Computed values

With rev-vdW-DF2//r2SCAN+rVV10, we obtain for the reaction C2H5O* → C2H4O + H* at a full inhibitor layer of ethanol (bound by EtOH + OH* → C2H5O* + H2O; 3.4 per nm²) on amorphous MoO3 with 4.1 OH per nm² (a model of molybdenum's native oxide) (1.46 nm² cell) (remark: r2SCAN+rVV10 missed its lab check on layers' densities and losses; one patch of a glass that a learned potential made) a reaction energy (to the separated products) of 1.47 eV.
With HSE06 on r2SCAN geometries, we obtain for an O atom (bonded to 2 In and 1 Zn; to 2 In and 2 Zn without the defect; 1.92 Å from the defect) at interstitial H (charge +1; as a hydroxyl; nearest metals Zn at 2.6 Å, Zn at 2.6 Å, In at 2.8 Å, In at 2.9 Å and Ga at 3.2 Å) in low-density a-InGaZnO4 (ρ = 5.24 g/cm³) (remark: such values missed their lab check; a learned potential made the glass) a quadrupole coupling C_Q of ¹⁷O of 2.92 MHz.
With ωB97M-V//ωB97X-D3(BJ), we obtain for the gas-phase dissociation Ti(C5Me5)(OMe)⁺ → Ti(OMe)⁺ + C5Me5 (remark: not checked against measurements) a dissociation energy at 0 K of 4.88 eV.
Calculations on the reaction Hf(NMe2)4 → HfC8H24N4(H)* (in which the surface's O-H bond parts, with what it took from the surface in brackets; Hf(NMe2)4 = tetrakis(dimethylamido)hafnium) at a full inhibitor layer of (diethylamino)trimethylsilane (bound by SiMe3(NEt2) + H* → SiC3H9* + C4H11N; 2.5 per nm²), less one molecule per cell, on amorphous HfO2 with 6.7 OH/nm² (A = 1.19 nm² per cell) with rev-vdW-DF2//r2SCAN+rVV10 (remark: not checked against measurements; a product has no bond to the surface, and might desorb; one patch of a glass that a learned potential made) yield a reaction energy (from the separated reactants to the adsorbed products) of -0.68 eV.
Calculations on the reaction Al* + F* + Al(CH3)3(g) → Al(CH3)* + AlF(CH3)2(g) at a top Al atom (originally bonded to 4 F and 2 O) on AlOF (amorphous) (1.39 nm² supercell with the surface rebuilt) with rev-vdW-DF2//r2SCAN+rVV10 (remark: not checked against measurements; one site of one small amorphous model) yield a reaction energy of the ligand's uptake of -0.01 eV.
With r2SCAN-D4//ωB97X-D3(BJ), we obtain for SiH2Cl2 + SiCl3 → SiH2Cl + SiCl4 (abstraction, gas phase) (remark: the same calculation in ωB97M-V missed its lab check on activation energies) an activation enthalpy at 298 K (from separated reactants, doublet path) of 55.7 kJ/mol.
Calculations on Pb solute atom in the Σ7 (321)/[-111] symmetric tilt GB in face-centred cubic Au (0.95 nm² per solute atom) with GGA-PBEsol (remark: only its sign in r2SCAN was checked against measurements) yield a Rice-Wang change in the work of separation per solute atom (negative if embrittling) (solute at its most stable site on either fracture surface) of -1.04 eV.
Calculations on an N atom (bonded to 2 C and Si, and to Al of the surface) of intact adsorbed SiH3(NEt2) on amorphous Al2O3 with 7.2 OH groups/nm² (θ = 0.90 nm⁻²) with r2SCAN+rVV10 (remark: one small patch, and a learned potential made the glass; the surface is metastable, as it has a lower form) yield a bond length N-C of 1.51 Å, a bond length N-Si of 1.80 Å, a bond length N-Al (to the surface) of 2.12 Å and a height above the adsorbate-free surface's top heavy atom of 0.2 Å.
With HSE06+D3(BJ)//r2SCAN+rVV10, we obtain for Ru_6 on single-layer MoS2 (lowest-energy geometry found, no chemical reaction with the support) (remark: the same calculation in r2SCAN+rVV10 missed its lab check; rests on an intact structure that is metastable against reacting with the surface; its magnetic state differs between methods) an energy to split into adsorbed clusters of 4 and 2 atoms of 2.47 eV.
Calculations on the reaction Hf(NEtMe)4 → C12H31HfN4* + H* (by C-H scission; Hf(NEtMe)4 = tetrakis(ethylmethylamido)hafnium) at a full inhibitor layer of acetic acid (bound by AcOH → C2H3O2* + ½ H2; 6.7 per nm²), less one molecule per cell, on clean (111) surface of copper (in-plane cell area 1.48 nm², pressure of the gas 10 Pa) with transition-state theory on optB88-vdW//r2SCAN+rVV10 (remark: not checked against measurements; a product has no bond to the surface, and might desorb; an unconfirmed saddle; the inhibitors move aside, over an unknown barrier; with estimated vibrations) yield a log10 of the reverse rate constant in s⁻¹ (250 °C) of 5.7.
Calculations on nickel hopping between interstitial positions in diamond (carbon) (path: the lowest for long-range travel, charge 0) with GGA-PBEsol yield a migration barrier of 0.28 eV.
With r2SCAN+rVV10 + spin-orbit coupling, we obtain for Cl on S's site beside a vacancy of S across the layer in free-standing monolayer 2H-WS2 (remark: such values missed their lab check) a transition level above valence band (+1/0) of 0.53 eV, a transition level below conduction band (+1/0) of 1.18 eV, a transition level relative to the vacuum level (+1/0) of -5.19 eV, a transition level above valence band (0/-1) of 1.64 eV, a transition level below conduction band (0/-1) of 0.07 eV and a transition level relative to the vacuum level (0/-1) of -4.08 eV.
With transition-state theory on r2SCAN+rVV10, we obtain for one N2 molecule in Si4O5N2 in the amorphous state (bottleneck of one simulation cell, ring of 6 Si + 1 N + 5 O, centred 1.98 Å from the closest atom of the pristine glass, closest contact N···O 2.49 Å) (remark: not checked against measurements; a learned potential made the glass; uncertain by an order of magnitude or more; a real film may be far more permeable) a log10 of the permeability in mol/(m s Pa) (that cell's, dilute gas, 25 °C) of -45.1, a log10 of the permeability in mol/(m s Pa) (that cell's, dilute gas, 200 °C) of -34.0, a log10 of the permeability in mol/(m s Pa) (that cell's, dilute gas, 400 °C) of -28.4 and a log10 of the permeability in mol/(m s Pa) (that cell's, dilute gas, 900 °C) of -22.5.
Calculations on the surface reaction CH3CHCH2_ads → CH2CHCH2_ads + H_ads on CoSi2(110), Co/Si termination with rev-vdW-DF2 (remark: this method missed its lab check) yield an activation barrier from the adsorbed reactant of 0.85 eV and an energy of the transition state relative to the gas-phase reactant of -0.51 eV.
Calculations on MeSH adsorbed on bare Mo(110) (coverage 0.89 per nm², reacted: split into CH3S (on Mo) and H (on Mo), 1 S-H bond opened) with r2SCAN+rVV10 (remark: this method missed its lab check; other products may be lower) yield a reactive adsorption energy from the gas (negative if exothermic) of -3.54 eV.
Calculations on P42/nmc-phase ZrO2 whose cation sites are 3.12% Zn and whose O sites are 1.56% vacant, the vacancies compensating the dopant (in-plane lattice fixed to the polar phase's (001) plane at 0% biaxial strain, most stable orientation of this phase, one Zr31ZnO63 special quasirandom structure) with r²SCAN (remark: the same calculation in r2SCAN+rVV10 missed its lab check) yield a mean static permittivity (at fixed strain) of 55.9, a static permittivity normal to the film (at fixed strain, with its fourfold axis in the film's plane) of 75.8, a lowest principal static permittivity (at fixed strain) of 18.6, a middle principal static permittivity (at fixed strain) of 70.8 and a highest principal static permittivity (at fixed strain) of 78.5.